Calculated properties

compound, symmetry, functional, computed Eg^dir [eV]
orthorhombic barium scandium gallium telluride (Ba2ScGaTe5), No. 36, HSE, 1.19
tetragonal LiLuOF2, No. 129, HSE, 6.57